r²SCAN gives a Σ9(221) grain boundary in Cu with C in hole 1 and C in hole 3 and C for its roomy atom a grain boundary segregation energy per defect of -1.01 eV, a specific grain-boundary energy of -1.66 J m-2 and an excess volume of 1.20 angstrom.